DFT results

Within PBEsol, W diffusion along the coincidence interface of Ru(0001) with Si-terminated 3C-SiC(111) (matched at 4:3 surface cells, rotated by 30°, SiC strained by 1.4% and 1.4%) (remark: the same calculation in r2SCAN missed its lab check; an idealized interface) is found to have a migration barrier of the pair of substitutional W and a vacancy on Ru sites (along [2-1-10]) of 2.41 eV and a migration barrier of the pair of substitutional W and a vacancy on Ru sites (along [01-10]) of 2.41 eV.